compound, system, functional, remark, result
"thermal AB-cycle ALD of WSi2 (A = WF6, B = SiH4) on Si-terminated tetragonal WSi2(112)", "doses: 10 Pa for 2 s then 100 Pa for 10 s, with 5 s purges", a mean-field microkinetic model on rev-vdW-DF2 (worse than guessing on published processes), "this model missed its lab check; some by-products' volatility is assumed; saturation is unsure, as dense layers rebuild the surface; self-limited growth; the amount may depend on the film's assumed reach", net Si growth per cycle at 400 °C 25 atoms/nm²; net W growth per cycle at 400 °C 12 atoms/nm²
Ti(cyclo[CCHCHCHCHCH]) adsorbed on Si-terminated C54-TiSi2(111), -, rev-vdW-DF2, this method missed its lab check, "formation energy (reference species: Ti(s), CH4(g), H2(g)) 4.92 eV"
amorphous SiO2 with 4.1×10¹⁴ OH/cm², "reaction O-H* + ZrCl4 → O-ZrCl3* + HCl, 1.45 nm² periodic slab, gas held at 10 Pa", transition-state theory on rev-vdW-DF2//r2SCAN+rVV10, this method missed its lab check on sticking probabilities; one patch of a glass that a learned potential made; the slab has a lower form, "lg(r_net / s⁻¹) per site, competing pathways excluded, T = 150 °C 4.2; lg(r_net / s⁻¹) per site, competing pathways excluded, T = 250 °C 3.7; lg(r_net / s⁻¹) per site, competing pathways excluded, T = 350 °C 3.1; lg(r_net / s⁻¹) per site, competing pathways excluded, T = 450 °C 2.6"
the reaction SiCl3CH2CHCH2* → CH2CHCH2* + SiCl3* on Si-terminated NiSi2(111), -, rev-vdW-DF2, not checked against measurements, reaction energy with each species adsorbed separately -0.39 eV